Simulation summary

orthorhombic Hf2IrPtCu2Al2 in Pmmm, no. 47 | DFT-PBEsol | average volume per atom 15.3 Å³ per atom
monoclinic Au2Ni2TeO6 in C2/m, no. 12 | DFT-HSE06 (remark: not the ground state; doubtful: it includes the strain energy of another functional's geometry) | ΔHf -0.86 eV/atom
hexagonal NbMoSeTe3 in P-6m2, no. 187, uniaxial strain ∥ [1-100]: -2.25%, transverse dimensions constant | BEEF-vdW | DOS within ~0.4 eV of EF 0.639 states/eV per atom | strain-induced change in total energy 4.352 meV atom⁻¹ | axial stress under uniaxial loading (tensile positive) -2.221 GPa
cubic MgScIr4 in F-43m, no. 216, lattice fixed to that of MgYIr4 | DFT-HSE06 | computed electronic band gap 0.00 eV
In4GeBi2Te in I-42m | SG4 | average volume per atom 34.9 Å³ per atom
orthorhombic Nb16CuPt in Cmmm, no. 65 | DFT-HSE06 | DOS within ~0.4 eV of EF 0.760 states/eV per atom
orthorhombic HfNb2N in Cmc21, no. 36 | DFT-PBEsol | DOS within ~0.2 eV of EF 0.687 states/eV per atom
orthorhombic YCu2BiO2Se2 in Cmm2, no. 35, Cmm2-type ordering | DFT-r2SCAN | electron effective mass m* 0.45 m₀
rhombohedral HfCoNiSi3 in R3m, no. 160 | r²SCAN-L | DOS within ~0.2 eV of EF 0.330 states/eV per atom
tetragonal AgCuAlInSe4 in I-4, no. 82 | DFT-PBEsol | elastic modulus C44 27.24 GPa | Poisson's ratio (Hill) 0.357 | polycrystalline longitudinal elastic wave velocity vl 4.073 km s⁻¹ | polycrystalline transverse sound velocity 1.919 km s⁻¹ | elastic Debye temperature θD 222.6 K
Fe2As2N3Br3 in P1 | DFT-PBEsol | maximum site-projected spin moment 2.791 μ_B
monoclinic TiNbO4 in C2/m, no. 12 | SevenNet-0 (machine-learned potential) (remark: without LO-TO splitting) | maximum zone-center phonon frequency (no LO-TO splitting) 700 1/cm